Computed values

formula; case; theory; remark; diffusion activation energy of the defect (charge state +2, 100–400 °C) [eV]; log₁₀(D₀ / cm² s⁻¹) for charge state +2, 100–400 °C
O vacancy in a-InGaZnO4 (quench rate 3 K/ps); 168-atom cell, configuration 5; HSE06 + transition-state theory with r²SCAN prefactors; "a learned potential made the glass; not checked against measurements"; 1.67; -0.9